compound, symmetry, case, theory, result, expt.
cubic BaZrO3, -, +1% uniaxial strain along [111], PET-OMat-S (machine-learned potential), energy relative to the unstrained structure 1.033 meV per atom; uniaxial stress (tension positive) 2.144 GPa, -
Pb6SnTe7, R-3, -, SevenNet-0 (machine-learned potential), C44 34.49 GPa; Poisson's ratio νH in the Hill approximation 0.264; vL (polycrystal) 2.965 km/s; aggregate shear-wave velocity VS 1.679 km/s; θD from elastic constants 169.8 K, -
HfNb2N3, P4/mmm, -, PET-OMAD-S (machine-learned potential), bulk modulus 278 GPa, -
IrPt3, P4/mmm, +1.2% shear strain between [100] and [001], PET-OMat-S (machine-learned potential), energy relative to the unstrained structure 0.694 meV per atom; shearing stress (τ) 1.209 GPa, -
cubic BP, -, -1% uniaxial strain along [111], DFT (PBEsol), lowest optical-branch frequency at the BZ center (negative for an imaginary mode) 814.1 cm^-1; direction-averaged optical dielectric constant 9.306, unstrained BP (F-43m): electronic permittivity = 7.8 (300 K)
Cd2WMoO8, P2, +2.4% uniaxial strain along [001], DFT (PBEsol), calculated minimum direct band gap 2.496 eV, -
InAgO, Pma2, +0.8% uniaxial strain along [010], rev-vdW-DF2, electronic density of states near the Fermi level (within about 0.4 eV) 0.152 states/eV per atom; energy relative to the unstrained structure 0.068 meV per atom; uniaxial stress (tension positive) 0.200 GPa, -
BaSrNb2O6, Fm-3m, -0.75% biaxial strain in the (001) plane, DFT (PBE), volume per atom 14 Å³ per atom, -
Pt4Ni2CuAgAl8, Imm2, +2% biaxial strain in the (001) plane, DFT (PBE), lattice constant a 6.177 Å; lattice constant b 6.264 Å; unit-cell parameter c 11.82 Å; crystal density 9.331 g/cm^3; mean nearest-neighbor separation 2.595 Å; min. Al–1NN distance 2.561 Å, -
ScInN2, Pmmn, -, DFT (PBE), formation energy from the elements -0.8 eV atom⁻¹, -
3R-MoSSe, R3m, -2% biaxial strain in the (0001) plane, MACE-MPA-0+D3(BJ) (machine-learned potential), lowest optical-branch frequency at the BZ center (negative for an imaginary mode) 201.3 cm^-1, -
GeBi3SbTe7, P3m1, -0.75% biaxial strain in the (0001) plane, DFT-LDA, hole effective mass (harmonic mean over directions) 0.076 m_e, -